First-principles data

SiO2 on Si(001) under 1.5% biaxial tension, Si atom (bonded to 3 Si at 2.31 to 2.40 Å; 0.0 Å from the defect's centre; 0.7 Å into the Si from the interface) at a Si dangling bond (backed by three Si, a centre of the Pb family) (charge -1; 0.7 Å into the Si from the interface) in a stack / PBEsol ΔSCF on HSE06 geometries (remark: atoms' shifts narrowly missed their lab check; one small model of the interface; the frozen core made Si's shifts 12% too large in test molecules) / core-level Si 2p binding-energy shift (relative to the same atom without the defect): -1.33 eV / initial-state part of the Si 2p shift (relative to the same atom without the defect): -1.09 eV / final-state (screening) part of the Si 2p shift (relative to the same atom without the defect): -0.24 eV